Q: What does HSE06 give for a neutral Ga vacancy defect (v_Ga) (site 2 of 2) in Ga2MgRh4Zn [No. 123] (32-atom simulation cell, with respect to the elemental phases) (remark: doubtful: it includes the strain energy of another functional's geometry)?
A: The E_f is 4.88 eV.

Task: estimate the MACE-MPA-0 (machine-learned potential) result for the neutral C interstitial (C_i) in skutterudite Ge12LaPt4 (34-atom simulation cell, with respect to the elemental phases).
Answer: E_f 2.36 eV

Task: estimate the PBEsol result for a neutral La vacancy defect (v_La) (site 1 of 2) in GaLa5Te8 [No. 82] (28-atom simulation cell, with respect to the elemental phases).
Answer: E_f 5.63 eV

Task: estimate the MACE-MPA-0 (machine-learned potential) result for a neutral vanadium vacancy defect (Va_V) in Mo2V [No. 63] (supercell of 36 atoms, under molybdenum-rich conditions).
Answer: E_f 3.21 eV

Q: What does HSE06 give for a neutral Ta-on-Zr antisite (Ta_Zr) in Co4TaZr [No. 216] (24-atom simulation cell, with respect to the elemental phases) (remark: doubtful: it includes the strain energy of another functional's geometry)?
A: The E_f is -0.19 eV.

Q: What does PBEsol give for a neutral Sr vacancy defect (v_Sr) in HIOSr [No. 12] (32-atom simulation cell, with respect to the elemental phases)?
A: The E_f is 8.67 eV.

Q: What does r2SCAN give for a neutral Rh vacancy defect (v_Rh) in AuLa2Rh3 [No. 166] (24-atom simulation cell, with respect to the elemental phases)?
A: The E_f is 1.85 eV.

Q: What does r2SCAN give for a neutral Ba vacancy defect (v_Ba) (site 2 of 2) in Ba3Cr2NbO9 [No. 164] (30-atom simulation cell, with respect to the elemental phases) (remark: doubtful)?
A: The E_f is 8.07 eV.

Q: What does r2SCAN give for a neutral S-on-Se antisite (S_Se) (site 2 of 4) in Ge2SSe [No. 8] (48-atom simulation cell, with respect to the elemental phases) (remark: doubtful: it relaxed to a cell whose proportions differ from the given one's by over 8%)?
A: The E_f is -0.08 eV.

Q: What does HSE06 give for a neutral Al vacancy in YAu2GaAl [P4/nmm] (30-atom cell, from the pure elements) (remark: doubtful: it includes the strain energy of another functional's geometry)?
A: The E_f is 2.18 eV.

Task: estimate the PBEsol result for a neutral Nb-on-Ta antisite (Nb_Ta) in C2Nb3Ta [No. 31] (24-atom simulation cell, with respect to the elemental phases).
Answer: E_f 0.19 eV

Task: estimate the r²SCAN+D3(BJ)-ATM result for a neutral Zr vacancy defect (v_Zr) (next to 5 N and 2 O) in N5O2Zr5 [No. 12] (36-atom simulation cell, with respect to the elemental phases).
Answer: E_f 7.36 eV

Q: What does LDA give for a neutral S-on-Pb antisite (site 3 of 3) in Pb3Zn2S5 [Cm] (30-atom cell, from the pure elements) (remark: doubtful: it includes the strain energy of another functional's geometry)?
A: The E_f is 2.06 eV.

Q: What does r2SCAN give for a neutral Mg vacancy defect (v_Mg) (site 3 of 3) in Cu2LaMg6 [No. 123] (72-atom simulation cell, with respect to the elemental phases) (remark: doubtful)?
A: The E_f is 1.15 eV.

Q: What does PBEsol give for a neutral N vacancy in Ca3FeN3 [P63/m] (28-atom cell, from the pure elements)?
A: The E_f is 2.59 eV.

Q: What does BLYP give for a neutral O interstitial in RuRh7 [Fm-3m] (32-atom cell, Rh-rich) (remark: doubtful: it includes the strain energy of another functional's geometry)?
A: The E_f is 2.13 eV.

Q: What does r2SCAN give for a neutral Bi vacancy defect (v_Bi) (site 2 of 2) in Bi3Pd12Zr [No. 123] (32-atom simulation cell, with respect to the elemental phases)?
A: The E_f is 1.40 eV.

Task: estimate the MACE-MPA-0 (machine-learned potential) result for a neutral C vacancy defect (v_C) in beta-CO2Rb (32-atom simulation cell, with respect to the elemental phases).
Answer: E_f 3.30 eV

Q: What does PBEsol give for a neutral Y-on-Sc antisite (Y_Sc) in Ge2NSc2Y2 [No. 139] (35-atom simulation cell, with respect to the elemental phases)?
A: The E_f is 0.90 eV.

Task: estimate the PBEsol result for a neutral Ba vacancy defect (v_Ba) in BaRh2Zn2 [No. 139] (25-atom simulation cell, with respect to the elemental phases).
Answer: E_f 3.50 eV

Q: What does r2SCAN give for a neutral Ir vacancy (site 1 of 3) in Ir5AuZn6 [Immm] (24-atom cell, from the pure elements)?
A: The E_f is 0.20 eV.

Task: estimate the HSE06 result for a neutral Se vacancy defect (v_Se) (next to 1 Cd and 3 Mg) in Cd2Mg2Se3Te [No. 8] (32-atom simulation cell, with respect to the elemental phases).
Answer: E_f 3.94 eV

Task: estimate the r²SCAN+rVV10 result for a neutral Zn vacancy (next to 2 Co) in ZrCoZn4 [Pmma] (24-atom cell, from the pure elements).
Answer: E_f 1.35 eV

Task: estimate the WC result for a neutral Cd vacancy (site 5 of 6) in Cd8S7Se [Pmm2] (32-atom cell, from the pure elements) (remark: doubtful: it includes the strain energy of another functional's geometry).
Answer: E_f 3.68 eV